Simulation summary

[HSE06-D3(BJ)//r2SCAN+rVV10] (0001) surface of wurtzite CoO bearing 5.7 bridging OH groups per square nanometre, representing cobalt native oxide, reaction aniline → NHPh* + H* (by N-H scission), 1.40 nm² cell (remark: not checked against measurements): reaction energy before product desorption, relative to the separated reactants = -0.92 eV
[r2SCAN + Boltzmann transport with a constant relaxation time] InPtY (space group No. 189), r2SCAN structure (remark: this method missed its lab check on Hall coefficients for a constant mean free path; so anisotropic that a polycrystal's value can lie far from the mean): ordinary low-field Hall coefficient RH for B ∥ a at 295 K (negative for electrons) = 2.54 ×10⁻¹⁰ m³/C, ordinary part of the weak-field Hall coefficient at 295 K for H//c (RH < 0 if electron-like) = 14.8 ×10⁻¹⁰ m³/C, direction-averaged ordinary low-field Hall coefficient RH at 295 K (negative for electrons) = 6.64 ×10⁻¹⁰ m³/C
[HSE06 on r2SCAN geometries (VASP)] germanium (Ge) (space group No. 227), Pb_Ge at the ISF on the (111) plane, charge 0, relative to its site in the bulk (remark: not checked against measurements): E_seg (hexagonal stacking, 0.4 Å from the fault midplane) = -0.050 eV, E_seg (hexagonal stacking, 2.9 Å from the fault midplane) = -0.039 eV
[scalar-relativistic r2SCAN] isolated neutral Sc–Hf atom pair, lowest electronic state found, spin-unrestricted: ⟨S²⟩ at 1.3 Å = 3.77, ⟨S²⟩ at 1.4 Å = 3.77, ⟨S²⟩ at 1.5 Å = 0.76, ⟨S²⟩ at 1.6 Å = 0.76, ⟨S²⟩ at 1.8 Å = 0.77, ⟨S²⟩ at 2 Å = 0.76